* ZnCuO2 (#51), (110) face, 7.8 Å thick film: DFT (PBEsol) surface energy 0.11 J/m2
* ordered CdS0.25Se0.75 (#156), Vac_Cd^× (site 3 of 4), 32-atom host supercell, chemical potentials taken from the elemental phases: PET-OMat-S (machine-learned potential) formation energy 3.04 eV